Computed values

With DFT-r2SCAN, we obtain for an O atom (bonded to 1 Ga and 2 Zn; 3.12 Å from the defect) at an O vacancy holding two H (charge 0; as two H on metals; the missing O was bonded to 2 Ga and 1 Zn; nearest metals Ga at 1.8 Å, Zn at 1.9 Å, Ga at 2.2 Å, Zn at 3.2 Å and Ga at 3.2 Å) in amorphous Ga-Zn oxide (Ga:Zn = 1:1) (remark: such values missed their lab check; a learned potential made the glass) a ¹⁷O quadrupolar coupling constant C_Q of 5.28 MHz and an EFG asymmetry parameter η of 0.34.
Calculations on an O atom (bonded to 3 In and 1 Ga; 2.62 Å from the defect) at an O vacancy holding one H (charge +1; as H on metal; the missing O was bonded to 2 In and 1 Ga; nearest metals Ga at 1.8 Å, In at 2.3 Å, In at 2.4 Å, Ga at 3.3 Å and In at 3.4 Å) in low-density a-InGaZnO4 (ρ = 5.24 g/cm³) with LAK on r²SCAN geometries (remark: such values missed their lab check; a learned potential made the glass) yield a ¹⁷O quadrupolar coupling constant C_Q of -1.77 MHz.
Calculations on an O atom (bonded to 2 Ga and 1 Zn at 1.84 to 1.91 Å) in amorphous In-Ga-Zn oxide (In:Ga:Zn = 1:4:1) (defect-free, quenched sample 1) with DFT-r2SCAN (remark: such values missed their lab check; a learned potential made the glass) yield a ¹⁷O quadrupolar coupling constant C_Q of 5.10 MHz and an EFG asymmetry parameter η of 0.42.
With DFT-r2SCAN, we obtain for an O atom (bonded to 2 In, 1 Ga and 1 Zn at 1.86 to 2.32 Å) in a-In–Ga–Zn–O with cation ratio In:Ga:Zn = 2:2:1 (quenched structure 3, no defects) (remark: such values missed their lab check; a learned potential made the glass) a ¹⁷O quadrupolar coupling constant C_Q of -1.60 MHz and an EFG asymmetry parameter η of 0.39.
With DFT-r2SCAN, we obtain for an O atom (neighbours Ga at 1.89 Å (which has 3 O), Zn at 1.93 Å (4 O), In at 2.11 Å (5 O); 3.18 Å from the defect) at an O vacancy (charge 0; the missing O was bonded to 2 In, 1 Ga and 1 Zn; nearest metals Zn at 1.7 Å, Ga at 1.7 Å, In at 2.6 Å, In at 3.0 Å and In at 3.7 Å) in a-In–Ga–Zn–O with cation ratio In:Ga:Zn = 3:2:1 (remark: such values missed their lab check; a learned potential made the glass) a ¹⁷O quadrupolar coupling constant C_Q of 5.57 MHz and an EFG asymmetry parameter η of 0.70.
Calculations on an O atom (of a hydroxyl; neighbours In at 2.24 Å (which has 6 O), In at 2.32 Å (3 O), In at 2.38 Å (6 O); H at 0.984 Å; 0.98 Å from the defect) at interstitial H (charge -1; as a hydroxyl; nearest metals In at 2.4 Å, In at 2.5 Å, In at 2.6 Å, In at 2.9 Å and In at 3.1 Å) in amorphous In-Ga-Zn oxide (In:Ga:Zn = 10:1:1) with HSE06 on r²SCAN geometries (remark: such values missed their lab check; a learned potential made the glass; it may ionize in a larger cell; metals trap two of the electrons, and in HSE06 such forms are almost never as stable as charge +1) yield a ¹⁷O quadrupolar coupling constant C_Q of -5.20 MHz and an EFG asymmetry parameter η of 0.24.
With DFT-r2SCAN, we obtain for an O atom (bonded to 2 In, 1 Ga and 1 Zn; 3.57 Å from the defect) at an O vacancy holding two H (charge 0; as two H on metals; the missing O was bonded to 1 In, 1 Ga and 2 Zn; nearest metals In at 1.9 Å, Ga at 2.0 Å, Zn at 2.1 Å, Zn at 2.2 Å and Zn at 3.6 Å) in a-In–Ga–Zn–O with cation ratio In:Ga:Zn = 2:1:1 (remark: such values missed their lab check; a learned potential made the glass; the sign means little, as η is near 1) a ¹⁷O quadrupolar coupling constant C_Q of 0.44 MHz and an EFG asymmetry parameter η of 0.96.
Calculations on an O atom (bonded to 2 Ga and 2 Zn at 1.87 to 2.13 Å) in a-In–Ga–Zn–O with cation ratio In:Ga:Zn = 1:3:6 (quenched structure 1, no defects) with DFT-r2SCAN (remark: such values missed their lab check; a learned potential made the glass) yield a ¹⁷O quadrupolar coupling constant C_Q of 4.20 MHz and an EFG asymmetry parameter η of 0.32.
Calculations on an O atom (bonded to 1 In, 2 Ga and 1 Zn; 2.97 Å from the defect) at an O vacancy holding one H (charge -1; as H on metal; the missing O was bonded to 1 In, 1 Ga and 2 Zn; nearest metals In at 1.4 Å, In at 2.1 Å, In at 2.1 Å, Zn at 3.0 Å and Ga at 3.4 Å) in a-In–Ga–Zn–O with cation ratio In:Ga:Zn = 4:2:3 with LAK on r²SCAN geometries (remark: such values missed their lab check; a learned potential made the glass; metals trap two of the electrons, and in HSE06 such forms are almost never as stable as charge +1) yield a ¹⁷O quadrupolar coupling constant C_Q of 2.57 MHz.
With LAK on r²SCAN geometries, we obtain for an O atom (bonded to 3 Ga; 2.93 Å from the defect) at interstitial H (charge -1; as a hydroxyl; nearest metals Ga at 2.6 Å, Ga at 2.6 Å, Ga at 2.8 Å, Ga at 2.9 Å and Ga at 3.1 Å) in Ga2O3 in the amorphous phase (remark: such values missed their lab check; a learned potential made the glass; metals trap two of the electrons, and in HSE06 such forms are almost never as stable as charge +1; includes a lasting rearrangement of the glass) a ¹⁷O quadrupolar coupling constant C_Q of 5.61 MHz.
With LAK on r²SCAN geometries, we obtain for an O atom (of a hydroxyl; neighbours Zn at 1.94 Å (which has 4 O), Zn at 2.08 Å (4 O), Zn at 2.12 Å (4 O); H at 0.967 Å; 0.97 Å from the defect) at interstitial H (charge +1; as a hydroxyl; nearest metals Zn at 2.4 Å, Zn at 2.6 Å, Zn at 2.6 Å, Zn at 2.6 Å and Zn at 2.7 Å) in amorphous Ga-Zn-O with Ga:Zn = 1:5 (remark: such values missed their lab check; a learned potential made the glass) a ¹⁷O quadrupolar coupling constant C_Q of -6.65 MHz and an EFG asymmetry parameter η of 0.57.
Calculations on an O atom (bonded to 2 In and 1 Zn at 1.94 to 2.08 Å) in a-In–Ga–Zn–O with cation ratio In:Ga:Zn = 4:1:1 (quenched structure 2, no defects) with r²SCAN with semicore states (remark: such values missed their lab check; a learned potential made the glass) yield a ¹⁷O quadrupolar coupling constant C_Q of 4.97 MHz.
With DFT-r2SCAN, we obtain for an O atom (bonded to 2 Ga and 1 Zn; 2.65 Å from the defect) at an O vacancy holding one H (charge -1; as H on metal; the missing O was bonded to 2 Ga and 1 Zn; nearest metals In at 1.8 Å, Zn at 2.1 Å, Ga at 2.7 Å, In at 3.0 Å and Ga at 3.1 Å) in a-In–Ga–Zn–O with cation ratio In:Ga:Zn = 1:1:2 (remark: such values missed their lab check; a learned potential made the glass; it may ionize in a larger cell; metals trap two of the electrons, and in HSE06 such forms are almost never as stable as charge +1) a ¹⁷O quadrupolar coupling constant C_Q of -3.70 MHz and an EFG asymmetry parameter η of 0.48.
With HSE06 on r²SCAN geometries, we obtain for an O atom (bonded to 2 In and 1 Zn; 3.08 Å from the defect) at an O vacancy holding one H (charge -1; as H on metal; the missing O was bonded to 3 In and 1 Ga; nearest metals Ga at 1.4 Å, In at 2.0 Å, In at 2.5 Å, In at 3.6 Å and Ga at 3.9 Å) in a-In–Ga–Zn–O with cation ratio In:Ga:Zn = 3:1:1 (remark: such values missed their lab check; a learned potential made the glass; metals trap two of the electrons, and in HSE06 such forms are almost never as stable as charge +1) a ¹⁷O quadrupolar coupling constant C_Q of 5.17 MHz.
With LAK on r²SCAN geometries, we obtain for an O atom (bonded to 1 In and 2 Ga; 3.84 Å from the defect) at interstitial H (charge +1; as a hydroxyl; nearest metals In at 2.5 Å, Ga at 2.5 Å, In at 2.6 Å, Ga at 3.0 Å and Ga at 3.0 Å) in a-In–Ga–Zn–O with cation ratio In:Ga:Zn = 1:2:1 (remark: such values missed their lab check; a learned potential made the glass; includes a lasting rearrangement of the glass) a ¹⁷O quadrupolar coupling constant C_Q of 4.47 MHz.
With HSE06 on r²SCAN geometries, we obtain for an O atom (bonded to 1 In and 3 Zn; 3.87 Å from the defect) at interstitial H (charge +1; as a hydroxyl; nearest metals Ga at 2.4 Å, Zn at 2.6 Å, In at 2.6 Å, Ga at 3.1 Å and Ga at 3.5 Å) in amorphous In-Ga-Zn oxide (In:Ga:Zn = 1:1:4) (remark: such values missed their lab check; a learned potential made the glass; the sign means little, as η is near 1) a ¹⁷O quadrupolar coupling constant C_Q of -2.60 MHz.
With HSE06 on r²SCAN geometries, we obtain for an O atom (neighbours Zn at 2.06 Å (which has 4 O), In at 2.09 Å (4 O), In at 2.12 Å (5 O); 2.04 Å from the defect) at an O vacancy (charge +2; the missing O was bonded to 4 In; nearest metals In at 1.8 Å, In at 2.2 Å, In at 2.2 Å, In at 2.8 Å and In at 3.6 Å) in a-In–Ga–Zn–O with cation ratio In:Ga:Zn = 5:1:6 (remark: such values missed their lab check; a learned potential made the glass; includes a lasting rearrangement of the glass) a ¹⁷O quadrupolar coupling constant C_Q of 5.58 MHz and an EFG asymmetry parameter η of 0.37.
Calculations on an O atom (neighbours Ga at 1.84 Å (which has 4 O), In at 2.10 Å (6 O), In at 2.17 Å (6 O); 2.51 Å from the defect) at an O vacancy (charge 0; the missing O was bonded to 1 In and 2 Ga; nearest metals Ga at 1.5 Å, In at 1.9 Å, Ga at 2.4 Å, Ga at 2.7 Å and Ga at 3.5 Å) in amorphous In-Ga-O with In:Ga = 3:1 with DFT-r2SCAN (remark: such values missed their lab check; a learned potential made the glass) yield a ¹⁷O quadrupolar coupling constant C_Q of 4.83 MHz and an EFG asymmetry parameter η of 0.43.
With HSE06 on r²SCAN geometries, we obtain for an O atom (bonded to 4 In at 2.11 to 2.23 Å) in In2O3 in the amorphous phase (quenched structure 2, no defects) (remark: such values missed their lab check; a learned potential made the glass) a ¹⁷O quadrupolar coupling constant C_Q of -2.46 MHz.
Calculations on an O atom (bonded to 4 In at 2.10 to 2.20 Å) in amorphous In-Zn-O with In:Zn = 2:1 (quenched structure 1, no defects) with LAK on r²SCAN geometries (remark: such values missed their lab check; a learned potential made the glass) yield a ¹⁷O quadrupolar coupling constant C_Q of -2.15 MHz.
With r²SCAN with semicore states, we obtain for an O atom (bonded to 1 In, 1 Ga and 1 Zn at 1.82 to 2.13 Å) in a-In–Ga–Zn–O with cation ratio In:Ga:Zn = 2:3:1 (quenched structure 2, no defects) (remark: such values missed their lab check; a learned potential made the glass) a ¹⁷O quadrupolar coupling constant C_Q of 3.98 MHz.
Calculations on an O atom (bonded to 2 In and 2 Zn; 3.17 Å from the defect) at an O vacancy (charge 0; the missing O was bonded to 1 In, 1 Ga and 1 Zn; nearest metals Ga at 1.5 Å, Zn at 1.6 Å, In at 2.2 Å, Zn at 3.3 Å and Zn at 3.4 Å) in a-In–Ga–Zn–O with cation ratio In:Ga:Zn = 2:1:2 with DFT-r2SCAN (remark: such values missed their lab check; a learned potential made the glass) yield a ¹⁷O quadrupolar coupling constant C_Q of 1.76 MHz and an EFG asymmetry parameter η of 0.61.
With LAK on r²SCAN geometries, we obtain for an O atom (bonded to 4 In; 2.22 Å from the defect) at interstitial H (charge +1; as a hydroxyl; nearest metals In at 2.6 Å, Zn at 2.6 Å, In at 2.6 Å, In at 2.6 Å and In at 2.7 Å) in a-In–Ga–Zn–O with cation ratio In:Ga:Zn = 5:1:3 (remark: such values missed their lab check; a learned potential made the glass) a ¹⁷O quadrupolar coupling constant C_Q of 2.30 MHz.
With HSE06 on r²SCAN geometries, we obtain for an O atom (bonded to 2 In and 2 Ga; to 1 In and 2 Ga without the defect; 3.10 Å from the defect) at an O vacancy holding one H (charge +1; as H on metal; the missing O was bonded to 2 In and 1 Ga; nearest metals Ga at 1.9 Å, In at 2.2 Å, In at 2.4 Å, Ga at 3.0 Å and Ga at 3.4 Å) in amorphous In-Ga-O with In:Ga = 1:2 (remark: such values missed their lab check; a learned potential made the glass) a ¹⁷O quadrupolar coupling constant C_Q of 4.40 MHz.